First-principles data

Compound; Symmetry; Case; Method; Remark; Magnetization M [μB/atom]
intermetallic NbMoPt6; P4/mmm; (001) plane strained biaxially by -1.5%; r2SCAN meta-GGA; -; 0.4
DyMnSb2 (dysprosium manganese antimonide); P4/nmm; -; r2SCAN meta-GGA; -; 1.2
MnCoPd2Ni8; P-1; +0.8% biaxial strain in the (001) plane; HSE06 hybrid DFT; -; 1.1
quadruple perovskite Cu3Cr4YO12; -; -; DFT (PBEsol); -; 0.3
SrFeSb2O6; R3; on the lattice of CaFeSb2O6; HSE12s; -; 0.4
CrGeO3; Pmma; ferromagnetic order; PBEsol+SOC; -; 0.8
intermetallic Fe3Pd3Mn2; Pmmm; -; TPSS; not the ground state; 2.1
VTaCoSi2 (vanadium tantalum cobalt silicide); I-4m2; -; DFT (PBEsol); -; 0.5